First-principles data

formula; case; method; remark; result
wurtzite (B4) ZnO with a bare (101̄0) surface; "surface Zn atom (bonded to 3 O, and to N of the adsorbate; 0.2 Å above the adsorbate-free surface's top heavy atom) beside the adsorbed product of the step SiMe3(NMe2) → SiMe3* + NMe2*, θ = 0.75 nm⁻²"; r2SCAN+rVV10; the product may have lower forms; "distance from Zn to its nearest bonded O neighbour 1.97 Å; maximum Zn–O bond length 2.17 Å; Zn–N bond length to the adsorbate 2.07 Å"
bare, unpassivated amorphous InGaZnO₄; "surface Zn atom (bonded to 3 O, and to Cl of the adsorbate; 1.7 Å below the adsorbate-free surface's top heavy atom) beside reacted SiHCl3 (split into Cl2HSi (on O and Zn) and Cl (on Ga)), θ = 0.86 nm⁻²"; r2SCAN+rVV10; "one small patch, and a learned potential made the glass; other products may be lower"; "distance from Zn to its nearest bonded O neighbour 1.88 Å; maximum Zn–O bond length 1.99 Å; Zn–Cl bond length to the adsorbate 2.42 Å"